Simulation summary

Calculations on a C atom (in C8H24N4Ta; bonded to 3 H and N; one of 8 alike) of the adsorbed product of the step O-H* + Ta(NMe2)5 → O-Ta(NMe2)4* + HNMe2 on hydroxylated hexagonal La2O3(0001), with 10.0 OH per nm² (coverage 0.83 per nm²) with r2SCAN ΔSCF on r2SCAN+rVV10 geometries (remark: not checked against measurements; one of several forms of this termination; the surface is metastable, as it has a lower form; the product may have lower forms) yield an initial-state part of the C 1s shift (relative to C bonded to 3 H and N in gaseous Ta(NMe2)5) of -0.49 eV. Calculations on an O atom (bonded to 3 In and 1 Ga; 3.47 Å from the defect) at an O vacancy holding one H (charge -1; as H on metal; the missing O was bonded to 4 In; nearest metals In at 1.7 Å, In at 2.3 Å, In at 2.4 Å, In at 2.7 Å and In at 3.2 Å) in amorphous indium-gallium oxide (3:1 In:Ga) with r2SCAN meta-GGA (remark: such values missed their lab check; a learned potential made the glass; it may ionize in a larger cell; metals trap two of the electrons, and in HSE06 such forms are almost never as stable as charge +1) yield a ¹⁷O quadrupole coupling constant (C_Q) of -2.02 MHz and an EFG asymmetry parameter η of 0.84.